Mg6HfO8 in Fm-3m by r2SCAN (remark: doubtful) → orientationally averaged effective hole mass (harmonic average) 1.950 m0
tetragonal K2RbCsSe2 in P4mm by r2SCAN+D3(BJ) → orientationally averaged effective hole mass (harmonic average) 1.586 m0
SrAs2Se4 in P1 by PBEsol → orientationally averaged effective hole mass (harmonic average) 0.787 m0, Voigt–Reuss–Hill shear modulus 6.98 GPa, Hill-averaged Young's modulus 18.66 GPa, highest Γ-point phonon frequency of the simulation cell 270.7 1/cm, ν_VRH 0.336, longitudinal sound velocity vl (polycrystalline) 2.456 km s⁻¹
rhombohedral Al5PAsSb3 in R3m by r2SCAN → orientationally averaged effective hole mass (harmonic average) 0.250 m0
orthorhombic TaLuN2O in Pmc21 by PBEsol → orientationally averaged effective hole mass (harmonic average) 0.635 m0, Voigt–Reuss–Hill shear modulus 94.49 GPa, Hill-averaged Young's modulus 239.5 GPa, ν_VRH 0.267, longitudinal sound velocity vl (polycrystalline) 5.234 km s⁻¹
hexagonal CdRbSb in P63/mmc by r2SCAN → orientationally averaged effective hole mass (harmonic average) 0.070 m0
monoclinic SnCdSr4P2As2 in Pm by PBEsol → orientationally averaged effective hole mass (harmonic average) 0.248 m0
orthorhombic PbHgS in Pmn21 by r2SCAN → orientationally averaged effective hole mass (harmonic average) 0.317 m0
tetragonal Li2RbCsS2 in P4mm by SG4 → orientationally averaged effective hole mass (harmonic average) 1.074 m0, Voigt–Reuss–Hill shear modulus 14.82 GPa, Hill-averaged Young's modulus 36.13 GPa, elastic stiffness constant C11 48.86 GPa, elastic stiffness constant C12 10.63 GPa
rhombohedral Ga4InAsP4 in R3m by r2SCAN → orientationally averaged effective hole mass (harmonic average) 0.239 m0
Pb3ZnSTe3 in R3m by r2SCAN → orientationally averaged effective hole mass (harmonic average) 0.458 m0
rhombohedral In2CdSiO6 in R-3 by TM → orientationally averaged effective hole mass (harmonic average) 1.641 m0
AuIrS2 in R-3m by r2SCAN → orientationally averaged effective hole mass (harmonic average) 0.597 m0
FrCsAgInCl6 in F-43m by r2SCAN (remark: doubtful) → orientationally averaged effective hole mass (harmonic average) 0.728 m0
tetragonal SrLiP in P4/nmm by PBEsol → orientationally averaged effective hole mass (harmonic average) 0.278 m0, Voigt–Reuss–Hill shear modulus 33.51 GPa, Hill-averaged Young's modulus 81.36 GPa, elastic stiffness constant C11 101.9 GPa, elastic stiffness constant C12 18.70 GPa
Mg2Cd2S3Se in Cm by TASK → orientationally averaged effective hole mass (harmonic average) 0.683 m0
rhombohedral Pb7S5SeTe in R3m by r2SCAN (remark: doubtful) → orientationally averaged effective hole mass (harmonic average) 0.156 m0
rhombohedral ZnK2Cs2Sb2 in R-3m by SOGGA → orientationally averaged effective hole mass (harmonic average) 1.347 m0, Voigt–Reuss–Hill shear modulus 6.35 GPa, Hill-averaged Young's modulus 16.20 GPa, elastic stiffness constant C11 21.67 GPa, elastic stiffness constant C12 8.10 GPa
ZnCd2Te3 in Cmc21 by AM05 → orientationally averaged effective hole mass (harmonic average) 0.193 m0, ΔH_mix relative to ZnTe (P63mc) and CdTe (P63mc) 2.626 meV per atom
Be2Cd2SeTe3 in Amm2 by TASK → orientationally averaged effective hole mass (harmonic average) 0.320 m0
monoclinic Au4Rb3Cs3I2 in C2/m by rev-vdW-DF2 (remark: doubtful) → orientationally averaged effective hole mass (harmonic average) 1.694 m0
SrVP2O8 in C2/m by HSE06 (remark: doubtful) → orientationally averaged effective hole mass (harmonic average) 2.710 m0
orthorhombic La2I5Br in Amm2 by rVV10 → orientationally averaged effective hole mass (harmonic average) 0.625 m0, Voigt–Reuss–Hill shear modulus 11.05 GPa, Hill-averaged Young's modulus 28.42 GPa, highest Γ-point phonon frequency of the simulation cell 149.7 1/cm, ΔH_mix relative to LaI3 (Cmcm) and LaBr3 (Cmcm) 4.196 meV per atom, ν_VRH 0.286
trigonal TiGe3C4 in P3m1 by LDA → orientationally averaged effective hole mass (harmonic average) 0.534 m0